Simulation summary

Formula, System, Theory, Remark, Result
"dried amorphous SiO2 substrate with exposed, strained silicon sites and 1.4 × 10¹⁴ free OH groups per cm²", "C atom (bonded to 2 H, N and C; one of 4 alike) of intact adsorbed Zr(NEtMe)4, 0.69 nm⁻² coverage", r²SCAN ΔSCF on r²SCAN+rVV10 geometries, "not checked against measurements; one small patch, and a learned potential made the glass; the surface is metastable, as it has a lower form; at best metastable, as a reacted form is lower", "core-level C 1s binding-energy shift (relative to C bonded to 2 H, N and C in gaseous Zr(NEtMe)4) 0.41 eV; initial-state part of the C 1s shift (relative to C bonded to 2 H, N and C in gaseous Zr(NEtMe)4) 0.95 eV; final-state (screening) part of the C 1s shift (relative to C bonded to 2 H, N and C in gaseous Zr(NEtMe)4) -0.54 eV"
F-terminated monoclinic HfO2(001) (7.6 bridging F/nm²), "C atom (bonded to 2 H and C) of intact adsorbed C2H4, 0.95 nm⁻² coverage", r²SCAN ΔSCF on r²SCAN+rVV10 geometries, "not checked against measurements; one of several forms of this termination; the surface is metastable, as it has a lower form", core-level C 1s binding-energy shift (relative to C bonded to 2 H and C in gaseous C2H4) -0.12 eV; initial-state part of the C 1s shift (relative to C bonded to 2 H and C in gaseous C2H4) 1.34 eV; final-state (screening) part of the C 1s shift (relative to C bonded to 2 H and C in gaseous C2H4) -1.46 eV
(0001)-oriented α-Al2O3 with its surface hydroxylated to 15.3 bridging OH per nm², "C atom (in C9H24HfN3; bonded to 3 H and N; one of 3 alike) of the adsorbed product of the step O-H* + Hf(NEtMe)4 → O-Hf(NEtMe)3* + HNEtMe, 0.73 nm⁻² coverage", r²SCAN ΔSCF on r²SCAN+rVV10 geometries, not checked against measurements; the product may have lower forms, "core-level C 1s binding-energy shift (relative to C bonded to 3 H and N in gaseous Hf(NEtMe)4, a mean over 4 such atoms) -1.49 eV; initial-state part of the C 1s shift (relative to C bonded to 3 H and N in gaseous Hf(NEtMe)4, a mean over 4 such atoms) -0.70 eV; final-state (screening) part of the C 1s shift (relative to C bonded to 3 H and N in gaseous Hf(NEtMe)4, a mean over 4 such atoms) -0.79 eV"
"dimer-reconstructed Si0.5Ge0.5(100) bearing OH on Si and H on Ge in all dimers, in an alternating left-right pattern along the row", "C atom (in C11H24N3Zr; bonded to H, 2 C and Zr; one of 5 alike) of reacted ZrCp(NMe2)3 (turned into C11H24N3Zr (with H from the slab, on O)), 0.82 nm⁻² coverage", HSE06 ΔSCF on r²SCAN+rVV10 geometries, not checked against measurements; one random arrangement of the alloy; other products may be lower, "core-level C 1s binding-energy shift (relative to C bonded to H, 2 C and Zr in gaseous ZrCp(NMe2)3) -0.54 eV"
"fluorinated bixbyite In2O3(111), with 3.4 bridging F per nm²", "C atom (in C5H7O2; bonded to 3 H and C; one of 2 alike) of reacted acetylacetone (enol) (split into C5H7O2 (on In) and H (on O)), coverage 0.56 per nm²", r²SCAN ΔSCF on r²SCAN+rVV10 geometries, not checked against measurements; other products may be lower, "core-level C 1s binding-energy shift (relative to C bonded to 3 H and C in gaseous Hacac, a mean over 2 such atoms) -0.82 eV; initial-state part of the C 1s shift (relative to C bonded to 3 H and C in gaseous Hacac, a mean over 2 such atoms) 0.35 eV; final-state (screening) part of the C 1s shift (relative to C bonded to 3 H and C in gaseous Hacac, a mean over 2 such atoms) -1.17 eV"
bare W(110), "C atom (bonded to H, 2 C and Co; one of 5 alike) of intact adsorbed CoCp(CO)2, coverage 0.88 per nm²", RPBE ΔSCF on r²SCAN+rVV10 geometries, "not checked against measurements; at best metastable, as a reacted form is lower", "core-level C 1s binding-energy shift (relative to C bonded to H, 2 C and Co in gaseous CoCp(CO)2, after adding the adsorbate-free surface's work function) -1.59 eV"
bare (0001) β-Si3N4, "C atom (bonded to N and 3 C; C-N 1.48 Å, C-C 1.54 to 1.57 Å) of intact adsorbed W(NtBu)2(NMe2)2, 0.67 nm⁻² coverage", HSE06 ΔSCF on r²SCAN+rVV10 geometries, "not checked against measurements; the surface is metastable, as it has a lower form; partly dissociated, with a bond stretched by over 18%", core-level C 1s binding-energy shift (relative to C bonded to N and 3 C in gaseous W(NtBu)2(NMe2)2) 1.52 eV
hydroxylated β-Ga2O3(010) surface with 5.8 terminal and 5.8 bridging OH groups per nm², "C atom (in C2H6GaO3; bonded to 3 H and Ga) of the adsorbed product of the step O-GaMe2* + O3 → O-GaMe(OOOMe)* (earlier: GaMe3 binds at O-H and loses Me as CH4), 0.73 nm⁻² coverage", HSE06 ΔSCF on r²SCAN+rVV10 geometries, not checked against measurements; the product may have lower forms, core-level C 1s binding-energy shift (relative to C bonded to 3 H and Ga in gaseous GaMe3) -0.04 eV
SiO2/4H-SiC(11-20) interface, C atom (bonded to 3 Si at 1.78 to 1.79 Å; 2.1 Å from the defect's centre; 3.5 Å into the 4H-SiC from the interface) at a Si vacancy (charge -3; spin moment 1 μB; 5.3 Å into the 4H-SiC from the interface) in a stack, HSE06 ΔSCF, atoms' shifts narrowly missed their lab check; one small model of the interface; the mean of any spin-split line, core-level C 1s binding-energy shift (relative to the mean line inside the 4H-SiC without the defect) -3.01 eV
adsorbate-free Ru(0001), "C atom (bonded to 2 H and 2 C; one of 2 alike) of intact adsorbed BuOH, 0.99 nm⁻² coverage", PBEsol ΔSCF on r²SCAN+rVV10 geometries, not checked against measurements, "core-level C 1s binding-energy shift (relative to C bonded to 2 H and 2 C in gaseous BuOH, a mean over 2 such atoms, after adding the adsorbate-free surface's work function) -0.81 eV"
amorphous InGaZnO4 with 6.9 OH groups/nm², "C atom (in C6H15O3Ti; bonded to H, O and 2 C; one of 2 alike) of the adsorbed product of the step O-Ti(OiPr)3* + H2O → O-Ti(OH)(OiPr)2* + iPrOH (earlier: Ti(OiPr)4 binds at O-H and loses OiPr as iPrOH), 0.86 nm⁻² coverage", PBEsol ΔSCF on r²SCAN+rVV10 geometries, "not checked against measurements; one small patch, and a learned potential made the glass; the surface is metastable, as it has a lower form; the product may have lower forms", "core-level C 1s binding-energy shift (relative to C bonded to H, O and 2 C in gaseous Ti(OiPr)4) -0.42 eV"
bare GaAs(110), "C atom (bonded to H, 2 C and Hf; one of 5 alike) of intact adsorbed HfCp(NMe2)3, coverage 0.74 per nm²", r²SCAN ΔSCF on r²SCAN+rVV10 geometries, not checked against measurements, "core-level C 1s binding-energy shift (relative to C bonded to H, 2 C and Hf in gaseous HfCp(NMe2)3) -0.02 eV; initial-state part of the C 1s shift (relative to C bonded to H, 2 C and Hf in gaseous HfCp(NMe2)3) 1.19 eV; final-state (screening) part of the C 1s shift (relative to C bonded to H, 2 C and Hf in gaseous HfCp(NMe2)3) -1.21 eV"
4H-carborundum, "pair made of a Ge dopant on a Si site and a vanadium dopant on a Si site, 4H polytype, charge +1, on the Si site with 4 C at 1.89 to 1.90 Å and the Si site with 4 C at 1.88 to 1.89 Å, atom: C with 2 Si at 1.89 Å, 1 V at 1.92 Å and 1 Ge at 1.99 Å, 1.9 Å from the defect", PBEsol ΔSCF on r²SCAN geometries, such values missed their lab check, core-level C 1s binding-energy shift (relative to the same site in the perfect crystal) 0.50 eV; core-level C 1s binding-energy shift (relative to the mean over C's sites in the perfect crystal) 0.53 eV
adsorbate-free Mo(110), "C atom (bonded to H and 2 C, and to Mo of the surface; one of 2 alike) of intact adsorbed Ru(EtCp)2, 0.89 nm⁻² coverage", r²SCAN ΔSCF on r²SCAN+rVV10 geometries, "not checked against measurements; partly dissociated, with a bond stretched by over 18%", "core-level C 1s binding-energy shift (relative to C bonded to H, 2 C and Ru in gaseous Ru(EtCp)2, the lower in binding energy of 2 such, after adding the adsorbate-free surface's work function) -1.42 eV; initial-state part of the C 1s shift (relative to C bonded to H, 2 C and Ru in gaseous Ru(EtCp)2, the lower in binding energy of 2 such, after adding the adsorbate-free surface's work function) 1.04 eV; final-state (screening) part of the C 1s shift (relative to C bonded to H, 2 C and Ru in gaseous Ru(EtCp)2, the lower in binding energy of 2 such, after adding the adsorbate-free surface's work function) -2.46 eV"
Ir(111) surface with a 1/4 ML (2×2) oxygen overlayer in fcc hollow sites, "C atom (bonded to 3 H and C) of intact adsorbed EtCOOH, 0.98 nm⁻² coverage", RPBE ΔSCF on r²SCAN+rVV10 geometries, "not checked against measurements; at best metastable, as a reacted form is lower; the hole is probably overscreened in this small cell", "core-level C 1s binding-energy shift (relative to C bonded to 3 H and C in gaseous EtCOOH, after adding the adsorbate-free surface's work function) -0.46 eV"
clean TiN(100) surface, "C atom (in CH3; bonded to 3 H, and to Ti of the surface) of the adsorbed product of the step AlMe3 → AlMe2* + Me*, 0.86 nm⁻² coverage", PBEsol ΔSCF on r²SCAN+rVV10 geometries, not checked against measurements; the program warned about the relaxation's electronic state; the product may have lower forms, "core-level C 1s binding-energy shift (relative to C bonded to 3 H and Al in gaseous AlMe3, after adding the adsorbate-free surface's work function) -3.58 eV"